Calculated properties

1. Nb$_3$P$_2$ (#127): SOGGA theoretical band gap 0.00 eV
2. CdNi$_2$Ga (#123), on the lattice of MgNi2Ga: HSE06 hybrid DFT theoretical band gap 0.00 eV